1. AlMe2(OiPr) adsorbed on bare rutile TiO2(110), coverage 0.87 per nm², reacted: split into AlC4H10O (on O and Ti) and CH3 (on Ti), 1 Al-C bond opened: r2SCAN+rVV10 (remark: not checked against measurements; depends on the slab's thickness; counts from the monomer, though the vapour can be largely dimers; other products may be lower) energy of reactive adsorption from the gas phase, negative for exothermic adsorption -3.08 eV
2. (10-14) MgCl2, reaction MgBr* + Cl* + HBr(g) → MgBr2* + HCl(g) at a top Mg atom (originally bonded to 5 Cl), 1.56 nm² slab cell: RPBE//r2SCAN+rVV10 (remark: not checked against measurements) ligand uptake energy (negative = exothermic) 0.06 eV
3. CaAuGa [Pnma], r2SCAN-relaxed structure, b < a < c: HSE06 + Boltzmann transport with a constant mean free path (remark: the same calculation in r2SCAN missed its lab check; the mean Hall coefficient's sign depends on the scattering that is assumed) ordinary Hall effect (OHE) coefficient in a weak a-axis magnetic field at 295 K (negative for electrons) 0.024 ×10⁻¹⁰ m³/C, ordinary R_H (B ∥ b, B → 0, 295 K) -3.76 ×10⁻¹⁰ m³/C, low-field ordinary Hall coeff. (295 K, B ∥ c, n-type negative) -4.34 ×10⁻¹⁰ m³/C, direction-averaged ordinary low-field Hall coefficient R_H at 295 K (negative for electrons) -2.69 ×10⁻¹⁰ m³/C
4. reaction cyclo[CH(Si)CHCHCHCH]* → (Cp)* + Si* on Si-terminated C54-TiSi2(111): harmonic transition-state theory on RPBE//rev-vdW-DF2 (remark: the surface itself rearranges) log10 k_fwd (s⁻¹) at 200 °C 13.0, log10 k_fwd (s⁻¹) at 300 °C 13.1, log10 k_fwd (s⁻¹) at 400 °C 13.1, log10 of the reverse rate constant in s⁻¹ at 300 °C, per site at unit coverages 9.6
5. a-InGaZnO4 cooled at a rate of 270 × 10¹² K/s, O atom (bonded to 1 In, 1 Ga and 2 Zn; 2.49 Å from the defect) at an O vacancy holding one H (charge +1; as H on metal; the missing O was bonded to 2 In and 2 Ga; nearest metals Ga at 1.8 Å, In at 2.1 Å, Ga at 2.3 Å, In at 2.5 Å and In at 3.6 Å): r²SCAN (remark: not checked against measurements; a learned potential made the glass; without the cell's charged background, about 0.2 eV higher per unit of positive charge; with the core hole its sign may differ) O 1s binding energy shift without final-state effects, relative to the O average in the defect-free film 0.46 eV, O 1s binding energy shift in the initial-state approximation, relative to the same atom without the defect 0.68 eV
6. adsorbate-free Cu(111), Si atom (in ClH2Si; bonded to 2 H and Cl, and to 3 Cu of the surface) of reacted SiH3Cl (split into ClH2Si (on Cu) and H (on Cu)), 1.14 nm⁻² coverage: RPBE ΔSCF on r2SCAN+rVV10 geometries (remark: its lab check passed, but had no case like this; other products may be lower) binding energy of the Si 2p3/2 photoemission line (zero at the Fermi level, calibrated using one measured line) 100.28 eV
7. the reaction MoO2Br2* → MoO2Br* + Br* on Mo(110) precovered with 10.7 O per nm², 1.12 nm² cell: RPBE//rev-vdW-DF2 (remark: the layer rearranges into a higher form than its reference, and a lower one may exist; the layer has a lower arrangement that the search missed; the barrier may be too high, as the path starts above the reactants' lowest state) reverse barrier height, E_b,rev, from products at infinite separation on the surface 1.27 eV
8. gas-phase ion-pair formation e⁻ + RhCp(NCMe) → Rh(NCMe)⁺ (rearranged) + Cp⁻ + e⁻, NCMe: acetonitrile: PBE0-D3(BJ)//ωB97X-D3(BJ) (remark: not checked against measurements) thermochemical onset at 0 K 7.52 eV
9. the gas-phase dissociative ionization e⁻ + TaCl5(NHMe2) → TaCl4(NHMe2) + Cl⁺ + 2 e⁻: r2SCAN-D4//ωB97X-D3(BJ) (remark: not checked against measurements) thermochemical onset at 0 K 16.89 eV
10. amorphous 1:1:4 indium-gallium-zinc oxide, Zn atom (bonded to 4 O; 2.47 Å from the defect) at an O vacancy (charge 0; the missing O was bonded to 1 In and 3 Zn; nearest metals Zn at 1.5 Å, Zn at 1.7 Å, In at 1.9 Å, Zn at 2.5 Å and Zn at 3.6 Å): LAK on r2SCAN geometries (remark: such values missed their lab check; a learned potential made the glass) ⁶⁷Zn C_Q 28.6 MHz
11. tetragonal (P42/nmc) HfO2 with V on 3.12% of the cation sites and N on 1.56% of the anion sites, stress-free, one quasi-random Hf31VO63N cell: HSE06 (remark: not checked against measurements; the tetragonal cell is distorted, and is tetragonal only on average) smallest of the three pseudocubic lattice parameters 5.061 angstrom, intermediate axis length of the pseudocubic unit cell 5.085 angstrom, long-axis lattice parameter of the pseudocubic cell 5.214 angstrom
12. Ge(100)-(2×1), with one H on each dimer atom, reaction Ge-H* + HfCl4 → Ge-HfCl3* + HCl (ligand exchange on a hydrogen-ended surface), 1.28 nm² cell: RPBE//r2SCAN+rVV10 (remark: not checked against measurements) forward reaction barrier from the adsorbed state 1.41 eV, ΔE_TS with reactants at infinite separation as reference 1.92 eV, barrier for the back reaction of the adsorbed products 0.24 eV, maximum uphill energy along the full pathway through desorption, from any state to any later one 1.92 eV
13. monoclinic ZrO2 [P21/c], Hf on Zr's site next to a vacancy of Zr, in the lowest form on its migration path: PBEsol (remark: a rival form or path lies close; not checked against measurements) lowest principal value of the defect elastic dipole, q = -4, Fermi energy at the valence-band maximum (expansion positive) 4.1 eV, second-largest principal value of the elastic dipole tensor P_ij at q = -4 with the Fermi level at the valence band edge (positive sign for expansion) 5.9 eV, maximum eigenvalue of the elastic dipole tensor P_ij for q = -4 and E_F = E_VBM (positive = expansive) 21.1 eV
14. GeO2 model cluster Ge(OH)3-OGe(OH)3 at the second transition state of its germanium–oxygen bond scission by H3PO4 in aqueous medium, 3 further explicit waters, etchant at 1 mol/L, associative path; at this point: Ge-O breaks and H transfer: B3LYP-D4/C-PCM Ge-O bond distance (bond to the leaving group) 2.041 angstrom, magnitude of the unstable-mode frequency 770 1/cm
15. V_O in TiN(111)/o-Hf0.5Zr0.5O2/TiN(111) with 5.6 excess O/nm², 1.5 Å from the outermost electrode layer at interface 1, site with 2 Hf + 3 Ti nearest neighbours, areal density 6.3×10¹³ cm⁻²: LAK (remark: one site in one model; the defect moves or rebonds away from this site) ΔN_Bader of the electrode due to the defect (positive for electrons gained) 1.48
16. a-Al2O3 (7.2 OH/nm²), reaction BuNH2* → BuNH2 at a full inhibitor layer of butylamine (bound by BuNH2 + OH* → C4H10N* + H2O; 3.6 per nm²), in-plane cell area 1.11 nm²: optB88-vdW//r2SCAN+rVV10 (remark: r2SCAN+rVV10 missed its lab check on layers' densities and losses; one patch of a glass that a learned potential made; other bonds change too; the slab has a lower form) reaction energy to the separated products 1.17 eV